DFT results

r2SCAN predicts that In₅C₃N in P6₃mc has a mass density of 6.887 g/cc, a mean nearest-neighbour distance of 2.196 Å, a unit cell dimension a of 3.706 Å, a lattice parameter c of 25.31 Å and a mean distance between the In site and its first-shell neighbors of 2.229 Å.